Calculated properties

## InAl2P3 in Imm2, (010) surface, 5.9 Å film
HSE06 hybrid DFT results
calculated smallest direct gap: 1.370 eV